DFT-r2SCAN gives Te incorporated on the B sublattice (Te_B) (site 2 of 3) in hP12-WB2 (space group P63/mmc, hexagonal) (1 in 32) a density of states within about 0.4 eV of the Fermi level of 0.291 states/eV per atom.

HSE12 predicts that hexagonal Mg3Ir2RhIn3 (space group P-62m, hexagonal) has a density of states within about 0.4 eV of the Fermi level of 0.286 states/eV per atom.

optB88-vdW gives a neutral Se vacancy (site 2 of 2) in Hf2S2SeTe (space group P1) (24-atom cell) a density of states within about 0.4 eV of the Fermi level of 0.356 states/eV per atom.

r2SCAN+SOC gives As incorporated on the S sublattice (As_S) (site 3 of 3) in monoclinic TiSnS2Se2 (space group Cm, monoclinic) (1 in 12) a density of states within about 0.4 eV of the Fermi level of 0.280 states/eV per atom.

mBEEF gives Ti incorporated on the Sn sublattice (Ti_Sn) in tetragonal Ag2InSnTe4 (space group I-42m, tetragonal) (1 in 4) a density of states within about 0.4 eV of the Fermi level of 0.245 states/eV per atom, a spin polarisation near the Fermi level of 14.72 %, a net spin moment of the cell of 1.145 μB and a largest spin moment on one atom of 1.101 μB.

DFT-PBEsol gives monoclinic MoWCo3Pt4 (space group Cm, monoclinic) a density of states within about 0.4 eV of the Fermi level of 0.898 states/eV per atom, a spin polarisation near the Fermi level of -37.75 %, a shear modulus (Hill average) of 134.6 GPa, a Young's modulus (Hill average) of 348.6 GPa, a highest zone-centre vibration of the computed cell of 244.0 cm⁻¹ and a largest spin moment on one atom of 1.237 μB.

DFT-r2SCAN predicts that Mo15Co (space group Pm-3m) has a density of states within about 0.4 eV of the Fermi level of 0.675 states/eV per atom, a spin polarisation near the Fermi level of 6.35 % and a largest spin moment on one atom of 1.893 μB.

DFT (LDA) gives Mg substituting for Ga (site 1 of 4) in Ga4PSb3 (space group R3m) (1 in 16) a density of states within about 0.4 eV of the Fermi level of 0.141 states/eV per atom.

DFT-PBEsol gives a neutral Sn-on-Ca antisite in Ca3CoIn3Sn2 (space group P-62m) (27-atom cell) a density of states within about 0.4 eV of the Fermi level of 0.406 states/eV per atom.

HSE06+D3(BJ) predicts that N incorporated on the S sublattice (N_S) (site 2 of 2) in trigonal Pt3S2Se2Te2 (space group P3m1, trigonal) (1 in 8) has a density of states within about 0.4 eV of the Fermi level of 0.129 states/eV per atom.

DFT-HSE06 gives monoclinic YAg7Al5 (space group C2, monoclinic) a density of states within about 0.4 eV of the Fermi level of 0.246 states/eV per atom.

DFT-HSE06 gives orthorhombic ScNbB3 (space group Cmcm, orthorhombic) a density of states within about 0.4 eV of the Fermi level of 0.235 states/eV per atom.

r2SCAN-L predicts that Sr2PtAuAl12 (space group I4/mmm) has a density of states within about 0.4 eV of the Fermi level of 0.246 states/eV per atom and an energy of mixing from SrPtAl6 and SrAuAl6 in the P4/mmm structure of -7.142 meV/atom.

HISS predicts that In3Cu2Co2Sb3 (space group P3m1) has a density of states within about 0.4 eV of the Fermi level of 0.306 states/eV per atom.

DFT-HSE06 predicts that a neutral Mn-on-Au antisite (Mn_Au) (site 6 of 7) in orthorhombic MnAu14Ge (space group Amm2, orthorhombic) (32-atom cell) has a density of states within about 0.4 eV of the Fermi level of 0.287 states/eV per atom, a spin polarisation near the Fermi level of 0.19 %, a net spin moment of the cell of 13.27 μB and a largest spin moment on one atom of 4.593 μB.

DFT-r2SCAN predicts that neutral C in an interstitial position (C_i) in tetragonal Ba9SrCa2 (space group P4/mmm, tetragonal) (24-atom cell) has a density of states within about 0.4 eV of the Fermi level of 1.423 states/eV per atom.

HISS gives Ga substituting for Zn in BaIrNiZn (space group R3m) (1 in 8) a density of states within about 0.4 eV of the Fermi level of 0.382 states/eV per atom.

TASK gives monoclinic Y3Pd2Cd4 (space group C2/m, monoclinic) a density of states within about 0.4 eV of the Fermi level of 0.403 states/eV per atom.

DFT-PBEsol gives P substituting for O (site 1 of 3) in gamma-Ti3O5 (space group C2/c) (1 in 20) a density of states within about 0.4 eV of the Fermi level of 0.632 states/eV per atom.

r2SCAN+D3(BJ) gives O incorporated on the N sublattice (O_N) (site 2 of 3) in hexagonal Nb4VN5 (space group P-6m2, hexagonal) (1 in 20) a density of states within about 0.4 eV of the Fermi level of 0.099 states/eV per atom.

N12 gives As substituting for Ge in Ni5SnGe (space group P4/mmm) (1 in 4) (remark: doubtful: the average over energy may be far from the value at the Fermi level itself, and can even change the other way) a density of states within about 0.4 eV of the Fermi level of 0.401 states/eV per atom.

DFT-PBEsol gives Pb substituting for Ru in Ru2Al3 (space group I4/mmm) (1 in 18) a density of states within about 0.4 eV of the Fermi level of 0.254 states/eV per atom.

DFT-r2SCAN gives N substituting for Te in Nb3Te (space group Pm-3n) (1 in 8) a density of states within about 0.4 eV of the Fermi level of 0.515 states/eV per atom.

DFT-r2SCAN predicts that tetragonal HfVO4 (space group I41md, tetragonal) has a density of states within about 0.4 eV of the Fermi level of 0.251 states/eV per atom, a spin polarisation near the Fermi level of 99.95 % and a largest spin moment on one atom of 1.036 μB.

DFT-PBEsol gives a neutral F vacancy in Rb2TcF6 (space group P-3m1) (27-atom cell) (remark: doubtful: the average over energy may be far from the value at the Fermi level itself, and can even change the other way) a density of states within about 0.4 eV of the Fermi level of 0.962 states/eV per atom.

rVV10 gives trigonal TiPtSe3Te (space group P3m1, trigonal) a density of states within about 0.4 eV of the Fermi level of 0.532 states/eV per atom.

DFT-r2SCAN predicts that In substituting for Sb in SbTe5 (space group P2/m) (1 in 4) has a density of states within about 0.4 eV of the Fermi level of 0.404 states/eV per atom.

r2SCAN+D3(BJ)-ATM predicts that monoclinic Zn3Al2Si3N8 (space group Pm, monoclinic) has a density of states within about 0.4 eV of the Fermi level of 0.104 states/eV per atom.

r2SCAN+rVV10 gives a neutral Ti-on-Ta antisite (Ti_Ta) in tetragonal Ti2TaFe (space group P4/mmm, tetragonal) (32-atom cell) a density of states within about 0.4 eV of the Fermi level of 0.791 states/eV per atom.

r2SCAN+SOC predicts that rhombohedral Zr8C4N (space group R-3m, rhombohedral) (remark: doubtful: the average over energy may be far from the value at the Fermi level itself, and can even change the other way) has a density of states within about 0.4 eV of the Fermi level of 0.363 states/eV per atom.

HSE12s predicts that Zn incorporated on the Al sublattice (Zn_Al) in orthorhombic CrFe2AlB4 (space group Pmmm, orthorhombic) (1 in 4) has a density of states within about 0.4 eV of the Fermi level of 0.185 states/eV per atom, a spin polarisation near the Fermi level of -16.01 %, a net spin moment of the cell of 26.07 μB and a largest spin moment on one atom of 2.460 μB.

WC predicts that Cd substituting for Ca in BaCaFe2O6 (space group P4/mmm) (1 in 4) has a density of states within about 0.4 eV of the Fermi level of 0.250 states/eV per atom, a spin polarisation near the Fermi level of -30.66 %, a net spin moment of the cell of 27.98 μB and a largest spin moment on one atom of 2.839 μB.